DFT results

We ran r2SCAN meta-GGA on Mo3PdN (space group Cmmm, orthorhombic) and found that its modulus of rigidity (G) is 129 GPa, its modulus of elasticity is 336 GPa, its Poisson's ratio is 0.30, its crystallographic density D_x is 10.1 g/cc, its K is 282 GPa and its universal anisotropic index is 0.19.
We ran r2SCAN meta-GGA on CuCoS2 (space group R-3m, rhombohedral) and found that its modulus of rigidity (G) is 38.2 GPa, its modulus of elasticity is 103 GPa, its Poisson's ratio is 0.34, its crystallographic density D_x is 4.82 g/cc, its K is 103 GPa and its universal anisotropic index is 4.7.
When Gd2Ti4O11 (space group C2/c, monoclinic) is calculated with r2SCAN meta-GGA, the modulus of rigidity (G) is 68.7 GPa, the modulus of elasticity is 179 GPa, the Poisson's ratio is 0.31, the crystallographic density D_x is 5.61 g/cc, the K is 148 GPa and the universal anisotropic index is 0.52.
When LaNiB4 (space group I4/mmm) is calculated with r2SCAN meta-GGA, the modulus of rigidity (G) is 145 GPa, the modulus of elasticity is 344 GPa, the Poisson's ratio is 0.18, the crystallographic density D_x is 6.10 g/cc, the K is 181 GPa and the universal anisotropic index is 0.10.
When C16H14IN3O2 (space group P1) is calculated with r²SCAN+rVV10, the modulus of rigidity (G) is 4.6 GPa, the modulus of elasticity is 12.5 GPa, the Poisson's ratio is 0.34, the crystallographic density D_x is 1.84 g/cc, the K is 12.0 GPa and the universal anisotropic index is 4.5.
When Y3Co4Al4 (space group I-43m) is calculated with r2SCAN meta-GGA, the modulus of rigidity (G) is 40.4 GPa, the modulus of elasticity is 104 GPa, the Poisson's ratio is 0.29, the crystallographic density D_x is 5.25 g/cc, the K is 81.7 GPa and the universal anisotropic index is 0.02.
When YNi2As2 (space group I4/mmm, tetragonal) is calculated with r2SCAN meta-GGA, the modulus of rigidity (G) is 53.5 GPa, the modulus of elasticity is 141 GPa, the Poisson's ratio is 0.31, the crystallographic density D_x is 7.45 g/cc, the K is 126 GPa and the universal anisotropic index is 0.41.
We ran r²SCAN+U on Zn3Mn9O16 (space group P-4m2) and found that its modulus of rigidity (G) is 59.6 GPa, its modulus of elasticity is 158 GPa, its Poisson's ratio is 0.33, its crystallographic density D_x is 5.13 g/cc, its K is 150 GPa and its universal anisotropic index is 0.74.
We ran r2SCAN meta-GGA on VFeCoPt (space group Pmmm, orthorhombic) and found that its modulus of rigidity (G) is 118 GPa, its modulus of elasticity is 293 GPa, its Poisson's ratio is 0.24, its crystallographic density D_x is 11.7 g/cc, its K is 184 GPa and its universal anisotropic index is 0.68.
We ran r2SCAN meta-GGA on ScRh6As4 (space group P-6m2, hexagonal) and found that its modulus of rigidity (G) is 57.2 GPa, its modulus of elasticity is 157 GPa, its Poisson's ratio is 0.37, its crystallographic density D_x is 9.54 g/cc, its K is 198 GPa and its universal anisotropic index is 0.30.
We ran r2SCAN meta-GGA on SrCuOSe (space group P6_3mc, hexagonal) and found that its modulus of rigidity (G) is 23.8 GPa, its modulus of elasticity is 63.3 GPa, its Poisson's ratio is 0.33, its crystallographic density D_x is 5.17 g/cc, its K is 61.6 GPa and its universal anisotropic index is 0.09.
When Sc2TiIn3 (space group Cmmm, orthorhombic) is calculated with r2SCAN meta-GGA, the modulus of rigidity (G) is 50.9 GPa, the modulus of elasticity is 125 GPa, the Poisson's ratio is 0.23, the crystallographic density D_x is 6.28 g/cc, the K is 78.1 GPa and the universal anisotropic index is 0.27.